1. cubic antiperovskite Na3OCl: GLLB-SC calculated E_g^dir 6.227 eV
2. germanium monoselenide, free-standing 2D crystal, ε_biax = +3% in plane: HSE06@PBE VBM depth below vacuum 4.89 eV
3. TaMo7 (C2/m): PET-OMAD-S (machine-learned potential) volume 15.6 Å³/atom
4. Na2MgSe2 (Ibam), -2.4% uniaxial deformation along [001]: PBEsol longest Se bond length in the first coordination shell 3.237 Å, avg. transverse strain ε_T 0.517 %
5. In2AlP2As (P3m1): PBE hole effective mass (harmonic mean over directions) 0.150 m₀, Voigt–Reuss–Hill shear modulus 33.71 GPa, Hill-averaged Young's modulus 85.62 GPa, C11 113.5 GPa, C12 39.68 GPa
6. CuTaS3 (Pnma), -1.5% uniaxial deformation along [001]: GLLB-SC electron band mass 0.94 m₀
7. SnBi (P63/mmc): r²SCAN density of states within about 0.2 eV of the Fermi energy 0.455 states/eV per atom
8. GeSi3O8 (P2/m), -3.6% uniaxial strain along [100], other dimensions held: r2SCAN+D3(BJ) calculated E_g^dir 4.665 eV
9. Ti3CN2 (P21/m), -3% biaxial strain in the (001) plane: PBEsol density of states within about 0.4 eV of the Fermi energy 0.343 states/eV per atom
10. half-Heusler TaFeSb (F-43m), -3% uniaxial deformation along [110]: PBE hole effective mass (harmonic mean over directions) 1.000 m₀, E_strain 10.90 meV/atom, axial stress under uniaxial loading (tensile positive) -6.519 GPa
11. Zn4SbB3O10 (Cm): PBE+D3 volume 11.6 Å³/atom
12. AlIn3P2As2 (Pm): PBE (remark: doubtful: it includes the strain energy of another functional's geometry) formation energy -0.31 eV per atom
13. potassium hexafluorostannate(IV) (P-3): r²SCAN electron band mass 0.72 m₀
14. Mg2GeSiN4 (P21), (010)-plane biaxial strain: -1%: PBE+D3 hole effective mass (harmonic mean over directions) 1.633 m₀
15. PdCu5Sn2 (Pm), uniaxial [100] strain of +1%, laterally clamped: LAK density of states within about 0.2 eV of the Fermi energy 0.285 states/eV per atom
16. AlBN2 (P-6m2): rev-vdW-DF2 formation energy -0.52 eV per atom
17. BaRhAgAs2 (I-4m2): SevenNet-l3i5 (machine-learned potential) volume 22.4 Å³/atom
18. Ga4PNSb2 (I-4): PBEsol+D3(BJ) (remark: doubtful: it includes the strain energy of another functional's geometry) formation energy -0.14 eV per atom
19. MoNbCo4 (F-43m): PBEsol density of states within about 0.2 eV of the Fermi energy 1.805 states/eV per atom
20. Hf2VRh (P4/mmm), P4/mmm ordering, 67% unlike pairs: MACE-MPA-0 (machine-learned potential) volume 17.6 Å³/atom
21. Co2Ni (Cm): vdW-DF-cx density of states within about 0.2 eV of the Fermi energy 0.961 states/eV per atom, spin polarization near E_F -68.19 %, highest spin moment of any atom 1.615 μ_B
22. CuAu-ordered copper indium diselenide: PBEsol formation energy -0.41 eV per atom [expt.: CuInSe2 (I-42d): formation enthalpy -200 kJ/mol]
23. beta-germanium(IV) nitride: PBEsol (remark: doubtful: it includes the strain energy of another functional's geometry) energy relative to the P31c phase 1.93 meV/atom
24. Ge2Sb2S5 (Cm): HSE06@PBE calculated E_g^dir 0.639 eV